* NEt3 adsorbed on bare Ru(0001), 0.99 intact molecules per nm²: rev-vdW-DF2 shortest N_ads–Ru_surf bond distance 2.41 angstrom